Computed values

When a surface Cu atom (bonded to 9 Cu, and to C of the adsorbate; 0.2 Å above the adsorbate-free surface's top heavy atom; one of 2 alike) beside intact adsorbed tricarbonyl(1,3-cyclohexadiene)ruthenium on clean Cu(111) (surface concentration Γ = 1.14 nm⁻²) is calculated with r²SCAN on r²SCAN+rVV10 geometries (remark: partly dissociated, with a bond stretched by over 18%; at best metastable, as a reacted form is lower), the Bader charge on Cu in the ground state is 0.11 e, the final-state partial charge on Cu from Bader analysis, including the charge of the core hole is 0.58 e and the highest minus lowest initial-state Cu 2p3/2 core-level shift (CLS) among like atoms is 0.06 eV.
We ran r²SCAN on the Cl_{O}–Cl_{O} pair in cuprite (red copper oxide) (charge 0, atom: Cu with 1 O at 2.03 Å, 1 Cl at 2.22 Å and 4 Cu at 2.41 to 2.49 Å, part of the defect) and found that its ground-state Bader charge of Cu is 0.40 e and its change in Cu Bader charge relative to the perfect crystal is -0.15 e.